Computed values

With DFT (r2SCAN), we obtain for an O atom (neighbours Ga at 1.81 Å (which has 4 O), Ga at 1.87 Å (4 O), Ga at 1.95 Å (5 O); 3.78 Å from the defect) at an O vacancy holding one H (charge -1; as H on metal; the missing O was bonded to 2 Ga and 1 Zn; nearest metals Zn at 1.8 Å, Ga at 1.8 Å, Ga at 2.4 Å, Ga at 3.0 Å and Ga at 3.2 Å) in amorphous Ga-Zn-O with Ga:Zn = 2:1 (remark: such values missed their lab check; a learned potential made the glass; it may ionize in a larger cell; metals trap two of the electrons) a quadrupole coupling C_Q of ¹⁷O of 4.58 MHz and a field-gradient asymmetry η of 0.68.

Calculations on CH₃CCHCCH₃* → CH₃CCHCCH₂* + H* on Al/Cu-terminated θ-CuAl₂(101) with harmonic transition-state theory on rev-vdW-DF2 (remark: this method missed its lab check on barriers) yield a log10 of the backward rate constant in s⁻¹ (300 °C, per site at unit coverages) of 5.3.

With DD-r²SCAN, we obtain for Li on Al's site in α-Al2O3 (space group R-3c) (net spin 1 μB at charge +1 and 0 μB at charge 0) (remark: such values missed their lab check) a relaxation energy (charge +1, from the geometry of charge 0) of 1.56 eV, a Huang Rhys factor (charge +1, from the geometry of charge 0) of 23, an effective phonon energy (charge +1, along the +1/0 configuration coordinate) of 61 meV, a relaxation energy (charge 0, from the geometry of charge +1) of 1.73 eV, a Huang Rhys factor (charge 0, from the geometry of charge +1) of 24 and an effective phonon energy (charge 0, along the +1/0 configuration coordinate) of 66 meV.

With transition-state theory on r²SCAN+rVV10, we obtain for a single Na adatom on W(110) (remark: this method missed its lab check on barriers; only a scale, as the barrier is under 3 kT) a rate per path of hopping in the easiest direction (25 °C) of 2.1e+11 s⁻¹, a rate per path of hopping in the easiest direction (100 °C) of 3e+11 s⁻¹, a rate per path of hopping in the easiest direction (250 °C) of 4.3e+11 s⁻¹ and a rate per path of hopping in the easiest direction (400 °C) of 5.4e+11 s⁻¹.

Calculations on a silicon vacancy close to the Si(001)/Al₂O₃ interface (1.8 Å into the Si from interface 2, the lower (001) face of Si against Al2O3, at a site bonded to 4 Si) with hybrid DFT (HSE06) (remark: one site in one model; a nearby site is lower; a lower state of another sort isn't counted; the defect moves or rebonds away from this site; includes a wider rearrangement of the stack; the carrier is trapped on other atoms nearby; this method missed its lab check) yield a transition level above valence band of Si (0/-1) of 1.11 eV, a transition level below conduction band of Si (0/-1) of 0.02 eV, a transition level above valence band of amorphous Al2O3 (0/-1) of 4.53 eV and a transition level below conduction band of amorphous Al2O3 (0/-1) of 0.91 eV.

Calculations on (Ta, N)-codoped Pbcn Hf₀.₅Zr₀.₅O₂ with 12.5% of the cations replaced by Ta and 6.25% of the anions by N (stress-free, one quasi-random Hf14Zr14Ta4O60N4 cell) with DFT (r2SCAN) (remark: not checked against measurements) yield an energy relative to the polar Pca21 phase of 30.0 meV per formula unit.

Calculations on initially bare Ge(100), with buckled dimers (p(2×2)), after adsorbing 12.5 S per nm² (1.28 nm² cell) with r²SCAN+rVV10 (remark: a rebuilt layer, which a real surface needn't reach; this method missed its lab check on level shifts) yield a highest occupied level of the slab's upper half (relative to vacuum) of -5.90 eV and a lowest unoccupied level of the slab's upper half (relative to vacuum) of -4.74 eV.

Calculations on the gas-phase Sn(N(CH₃)₂)4·CH₃ complex preceding the abstraction that gives Sn(CH₃NCH₂)(N(CH₃)₂)3 and CH₄ (doublet) with ωB97M-V//ωB97X-D3(BJ) (remark: not checked against measurements) yield an enthalpy at 298 K relative to the separated reactants of -6.5 kJ/mol.

With LAK on r²SCAN geometries, we obtain for an O atom (bonded to 2 In and 2 Ga; 2.72 Å from the defect) at an O vacancy holding two H (charge 0; as two H on metals; the missing O was bonded to 2 In, 1 Ga and 1 Zn; nearest metals Zn at 1.7 Å, Ga at 2.0 Å, In at 2.8 Å, In at 2.8 Å and In at 3.2 Å) in amorphous oxide with a metal composition of In:Ga:Zn = 3:2:1 (remark: such values missed their lab check; a learned potential made the glass; includes a lasting rearrangement of the glass) a quadrupole coupling C_Q of ¹⁷O of -2.21 MHz.

With CCSD(T)//ωB97X-D3(BJ), we obtain for the gas-phase dissociative electron attachment e⁻ + SeH(NHtBu) → Se(NHtBu) + H⁻ (remark: not checked against measurements) a thermochemical threshold energy at 0 K of 2.04 eV.

Calculations on the gas-phase reaction RuCp2 + Si(OCH3)(OSiH3)3 → Ru(CH3O)Cp + Si(OSiH3)3(cyclo[CHCHCHCHCH]) (second reactant: a molecular model of a methoxy group; surface modeled: silica) with PW6B95-D3(BJ)//ωB97X-D3(BJ) (remark: not checked against measurements) yield a reaction enthalpy at 298 K of 341.3 kJ/mol.

With HSE06 ΔSCF on r²SCAN+rVV10 geometries, we obtain for a Si atom (in Cl5Si2; bonded to 2 Cl and Si, and to N of the surface) of the adsorbed product of the step N-H* + Si2Cl6 → N-Si(SiCl3)Cl2* + HCl (SiCl3 = trichlorosilyl) on (101)-oriented α-cristobalite SiO₂ with 4.9 × 10¹⁴ surface NH₂ groups/cm² (coverage 0.61 per nm²) (remark: not checked against measurements; one of several forms of this termination; the surface is metastable, as it has a lower form; the product may have lower forms) a core-level Si 2p3/2 binding-energy shift (relative to Si bonded to 3 Cl and Si in gaseous Si2Cl6) of -2.11 eV.